Computed values

α-cristobalite SiO2(101) with 2.4 OSiMe3 and 2.4 OH per nm², C atom (in a molecule with no bond to the surface; bonded to H, N and C; one of 2 alike) of intact adsorbed pyridine, coverage 0.61 per nm²; PBEsol ΔSCF on r2SCAN+rVV10 geometries (remark: not checked against measurements; one of several forms of this termination); core-level C 1s binding-energy shift (relative to C bonded to H, N and C in gaseous pyridine): -0.48 eV